Calculated properties

## AlMe3 adsorbed on bare Ge(100), with buckled dimers (p(2×2)), adsorbed without dissociation, 0.78/nm²
rev-vdW-DF2//r²SCAN+rVV10 results
remark: the same calculation in r2SCAN+rVV10 missed its lab check; at best metastable, as a reacted form is lower in r2SCAN+rVV10
adsorption energy with respect to half a free trimethylaluminium dimer: -0.14 eV

## AlMe3 adsorbed on InP(100)-(2×2), ending in P dimers with one H each, coverage 0.72 per nm², intact
r²SCAN+rVV10 results
remark: not checked against measurements; at best metastable, as a reacted form is lower in r2SCAN+rVV10
adsorption energy with respect to half a free trimethylaluminium dimer: -0.55 eV

## InN(0001) 2×2 (N adatoms, H-covered), reaction GaCl(g) → GaCl* (adsorption of a growth species), A = 1.30 nm² per surface cell
RPBE//r²SCAN+rVV10 results
remark: not checked against measurements; a bond of the slab itself opens
E_ad (< 0 for a bound adsorbate): -0.99 eV

## surface-bound N atom on a slab of IrAl(110) with Al and Ir in the top layer, 2.0 N/nm², most stable site
RPBE on rescaled rev-vdW-DF2 geometries results
remark: the same calculation in rev-vdW-DF2 missed its lab check on pure metals
N adsorbate formation energy relative to NH3(g) less 3/2 H2(g) (negative means exothermic): 1.52 eV

## BH3/α-Al2O3(0001) adsorption system, bare surface, adsorbed without dissociation, 0.73/nm²
rev-vdW-DF2//r²SCAN+rVV10 results
remark: not checked against measurements
adsorption energy referenced to half a gas-phase B2H6 molecule: -0.83 eV

## AlMe2Cl adsorbed on bare rutile TiO2(110), adsorbed without dissociation, 0.87/nm²
HSE06-D3//r²SCAN+rVV10 results
remark: not checked against measurements; depends on the slab's thickness
ΔE_ads relative to ½ [Al(CH3)2Cl]2(g): -1.57 eV

## AlCl3 adsorption complex on hydroxylated wz-ZnO(10-10) (3.0 terminal OH/nm², 3.0 bridging OH/nm², 3.0 H2O/nm²), adsorbed without dissociation, 0.75/nm²
HSE06-D3//r²SCAN+rVV10 results
remark: not checked against measurements; a bond of the surface opens
adsorption energy referenced to half a gas-phase Al2Cl6 molecule: -2.03 eV

## atomic C on the stepped Ir(211) surface, 1.4 C/nm², most stable site
rev-vdW-DF2 results
remark: this method missed its lab check on pure metals
ΔE_ads(C) vs. CH4(g) − 2 H2(g) (< 0 exothermic): 1.22 eV

## free-standing graphene sheet with a six-atom vacancy (one ring), N substituted at its 6 edge sites and one CH4 molecule on top
RPBE-D3(0) on r²SCAN+rVV10 geometries results
remark: r2SCAN+rVV10 missed its lab check on the few such cases measured; the molecule can also react with the sheet
adsorption energy E_ads in the physisorbed state (negative when bound): -0.171 eV

## Ne/1H-WS2 (one Ne atom, pristine free-standing monolayer)
HSE06-D3(BJ) on r²SCAN+rVV10 geometries results
remark: r2SCAN+rVV10 missed its lab check on the few such cases measured
adsorption energy E_ads in the physisorbed state (negative when bound): -0.038 eV
energy at the in-pore minimum relative to the free gas: 9.33 eV

## atomic H on the Si-terminated PtSi(011) surface, axes b < a < c, 1.3 H atoms/nm², most stable site
r²SCAN+rVV10 on rescaled rev-vdW-DF2 geometries results
remark: the same calculation in rev-vdW-DF2 missed its lab check on pure metals; run without spin, though it may be magnetic
ΔE_ads for ½ H2(g) + * → H* (negative if exothermic): -0.79 eV

## AlCl3 on the clean (11-20) surface of 4H-polytype SiC, adsorbed without dissociation, 0.93/nm²
ωB97M-V//r²SCAN+rVV10 results
remark: the same calculation in r2SCAN+rVV10 missed its lab check
adsorption energy referenced to half a gas-phase Al2Cl6 molecule: -3.03 eV

## trimethylaluminum (TMA) adsorbed on clean Cu(100), adsorbed without dissociation, 0.99/nm²
rev-vdW-DF2 results
remark: the same calculation in r2SCAN+rVV10 missed its lab check
adsorption energy with respect to half a free trimethylaluminium dimer: -0.55 eV

## bare silicon (001) wafer surface, 2×1 reconstructed, reaction Sb2(g) → Sb2* (adsorption of a growth species), A = 2.36 nm² per surface cell
rev-vdW-DF2//r²SCAN+rVV10 results
remark: not checked against measurements
E_ad (< 0 for a bound adsorbate): -4.11 eV

## one He atom on free-standing pristine monolayer 1T-PtSe2
rev-vdW-DF2 on r²SCAN+rVV10 geometries results
remark: r2SCAN+rVV10 missed its lab check on the few such cases measured
adsorption energy E_ads in the physisorbed state (negative when bound): -0.013 eV

## atomic F on the Si-terminated tetragonal MoSi2(112) surface, 1.2 F atoms/nm², most stable site
BEEF-vdW on rescaled rev-vdW-DF2 geometries results
remark: the same calculation in rev-vdW-DF2 missed its lab check on pure metals
adsorption energy (F taken from gaseous HF minus ½ H2, negative if exothermic): -1.75 eV